formula & space group & case & method & remark & theoretical Eg [eV] & measured \\
\hline
monoclinic ordered Cs1.25K0.75S0.5Se0.5 & Cm, #8 & +2.4% uniaxial strain along [100], other dimensions held & DD-RSH-CAM & - & 3.94 & - \\
tetragonal Cd2 S4 Si1 & I-42m, #121 & - & DD-r2SCANH & - & 3.90 & - \\
rhombohedral ordered Mg0.5Cd0.5CuO2 & R3m, #160 & - & HSE06 & doubtful: the run may have ended in a false, metastable or unconverged electronic or spin state & 0.00 & - \\
Hf2N2Se & Immm & - & HSE06 & - & 2.94 & - \\
rhombohedral ordered Si0.25Ge0.75 & R3m, #160 & -1.5% biaxial strain in the (0001) plane & GFN1-xTB (tight binding) & doubtful: the gap is so narrow that the bands may be crossed or inverted & 0.07 & - \\
trigonal F6 K1 Na1 Ti1 & P312, #149 & - & evGW0@r2SCAN & - & 11.10 & - \\
trigonal barium nitride hydride (Ba2NH) & P-3m1, #164 & - & GW (G₀W₀@r2SCAN) & - & 2.31 & - \\
trigonal Ga2 Zn3 & P-3m1, #164 & - & HSE06 & - & 0.00 & - \\
ZrSi4C5 & P3m1 & on the lattice of TiSi4C5 & HSE06 & - & 1.71 & - \\
tetragonal In2 N4 Si1 Zn1 & I-42m, #121 & - & PBEsol & - & 0.93 & - \\
monoclinic ordered Mg2In0.5Ga0.5SbN4 & Pm, #6 & - & optB88-vdW & - & 1.28 & - \\
orthorhombic magnesium orthogermanate (Mg2GeO4) & Imma, #74 & +2% uniaxial strain along [001], other dimensions held & HSE06 & - & 4.88 & Mg2GeO4 (spinel, Fd-3m): optical gap 5.1 eV (film, spectroscopic ellipsometry) \\
NbSiP & P4/nmm & - & TPSS & - & 0.00 & - \\
tetragonal Al7 Au1 La2 & P-4m2, #115 & - & PBEsol & - & 0.00 & - \\
tetragonal ordered Sn0.5Ge0.5O2 & I-4m2, #119 & -0.8% biaxial strain in the (001) plane & TASK & - & 2.90 & - \\
orthorhombic manganese tetraboride (MnB4) & Pnnm, #58 & - & HSE06 & - & 0.00 & - \\
monoclinic Ag3 Co3 S5 Se1 & Cm, #8 & - & B3PW91 & - & 1.41 & - \\
monoclinic Cu2 Ga1 Ni3 & P2/m, #10 & - & WC & - & 0.00 & - \\
cubic Ni1 Pd2 Sn1 & Fm-3m, #225 & - & AM05 & - & 0.00 & - \\
tetragonal Hg1 Pb4 Se4 Te1 & I4/m, #87 & - & r2SCAN+SOC & - & 0.00 & - \\
isoferroplatinum (FePt3) & - & -1.5% uniaxial strain along [110] & HSE06 & not the ground state & 0.00 & - \\
hexagonal Al2 Ni1 Pt1 Ti2 & P-6m2, #187 & - & LAK & - & 0.00 & - \\
Ba2ZnAsP & Ima2 & - & HSE06 & - & 1.24 & - \\
orthorhombic bismuth selenochloride (BiSeCl) & Pmmn, #59 & - & HSE06+D3 & - & 1.65 & - \\